We ran DFT-LDA on zinc-blende AlAs [F-43m] (+2.4% uniaxial strain along [001]) and found that its electron band mass is 0.32 mₑ. In the lab, unstrained AlAs (zincblende, F-43m) shows an electron mass of 0.35 m_e (X minimum).